Simulation summary

compound  method  remark  result
film of tetragonal VNi₃(001) on orthorhombic RuSb₂(101)  r2SCAN+rVV10  this method failed a lab check: work of separation  ideal work of separation 3.45 J m-2
film of tetragonal MoO₂(100) on hexagonal ZnS(101̄0) [4H polytype]  r2SCAN+rVV10  this method failed a lab check: work of separation  ideal work of separation 0.49 J m-2
R-3m LaCuO2(01-12) on P63/mmc MoTe2(0001)  r2SCAN+rVV10  -  ideal work of separation 0.40 J m-2; minimum atom–atom distance between film and substrate 3.09 Å; interfacial dipole -0.17 eV
film of orthorhombic NiSi(001) on rutile-type CoF₂(110)  r2SCAN+rVV10  this method failed a lab check: work of separation  ideal work of separation 1.22 J m-2
P-6m2 MoC(10-11) on P63/mmc PtSb(10-10)  r2SCAN+rVV10  -  ideal work of separation 1.96 J m-2; minimum atom–atom distance between film and substrate 2.24 Å; work function of the film minus that of the substrate -0.63 eV
film of cubic ScPdSb(100) on cubic BaS(100)  r2SCAN+rVV10  -  ideal work of separation 1.16 J m-2; minimum atom–atom distance between film and substrate 2.72 Å; interfacial dipole 2.14 eV
film of NaCl-type InTe(100) on monoclinic ScTaO₄(010)  r2SCAN+rVV10  this method failed a lab check: work of separation  ideal work of separation 0.41 J m-2
film of orthorhombic CsO(011) on tetragonal Ba₄Sb₂O(101)  r2SCAN+rVV10  -  ideal work of separation 0.42 J m-2; minimum atom–atom distance between film and substrate 2.51 Å; interfacial dipole -1.00 eV
film of hexagonal NbB₂(0001) on antifluorite Rh₂P(110)  r2SCAN+rVV10  -  ideal work of separation 4.55 J m-2; minimum atom–atom distance between film and substrate 2.44 Å; work function of the film minus that of the substrate -0.32 eV
Fm-3m Au(100) on C2/m Ga2O3(100)  r2SCAN+rVV10  this method failed a lab check: work of separation  ideal work of separation 0.69 J m-2
film of hexagonal Nb₃S₄(101̄0) on cubic BeS(110)  r2SCAN+rVV10  this method failed a lab check: work of separation  ideal work of separation 1.21 J m-2
film of face-centered cubic Pt(100) on orthorhombic RuAs₂(101)  r2SCAN+rVV10  this method failed a lab check: work of separation  ideal work of separation 3.47 J m-2